First-principles data

When GdHoCu2O2S2 in P4mm is calculated with r2SCAN, the mean electron mass is 0.37 electron masses.